Y2V2O7 (Fd-3m) by SevenNet-0 (machine-learned potential) => volume 12 Å³ per atom